DFT results

Task: estimate the DFT-HSE06 result for monoclinic Cu2CoTeO6 in #15.
Answer: computed minimum direct energy gap 1.95 eV

Task: estimate the DFT-HSE06 result for monoclinic Ag3TaI2F6 in #12.
Answer: computed minimum direct energy gap 3.52 eV, computed electronic band gap Eg with SOC included 3.46 eV and computed Eg^dir (with SOC) 3.49 eV

Q: What does DFT-HSE06 give for monoclinic Cs2TcCl2F4 in #12?
A: The computed minimum direct energy gap is 3.92 eV.

Task: estimate the DFT-HSE06 result for monoclinic CsNaSrCl4 in #11.
Answer: computed minimum direct energy gap 6.12 eV and computed electronic band gap Eg with SOC included 6.11 eV

Q: What does DFT-HSE06 give for triclinic BiMnIn2S6 in #2?
A: The computed minimum direct energy gap is 0.93 eV and the computed electronic band gap Eg with SOC included is 0.72 eV.

Q: What does DFT-HSE06 give for orthorhombic Na5TaS4Br2 in #38?
A: The computed minimum direct energy gap is 3.65 eV, the computed electronic band gap Eg with SOC included is 3.62 eV and the computed Eg^dir (with SOC) is 3.65 eV.

Q: What does DFT-HSE06 give for monoclinic ErAgW2O8 in #12 (remark: 4f levels left out)?
A: The computed minimum direct energy gap is 4.52 eV, the computed electronic band gap Eg with SOC included is 4.38 eV and the computed Eg^dir (with SOC) is 4.40 eV.

Task: estimate the r²SCAN+U result for tetragonal Rb3VOF5 in #107.
Answer: computed minimum direct energy gap 2.35 eV

Task: estimate the DFT-HSE06 result for NaAgS5 in P2/c.
Answer: computed minimum direct energy gap 2.33 eV and computed electronic band gap Eg with SOC included 2.30 eV

Task: estimate the DFT-r2SCAN result for rhombohedral Y2CSe in #160.
Answer: computed minimum direct energy gap 0.70 eV

Q: What does DFT-HSE06 give for monoclinic TlIn3Br8 in #12?
A: The computed minimum direct energy gap is 3.35 eV, the computed electronic band gap Eg with SOC included is 3.30 eV and the computed Eg^dir (with SOC) is 3.31 eV.

Q: What does DFT-HSE06 give for LiTl(SeO4)2 in C2/m?
A: The computed minimum direct energy gap is 3.24 eV, the computed electronic band gap Eg with SOC included is 3.18 eV and the computed Eg^dir (with SOC) is 3.25 eV.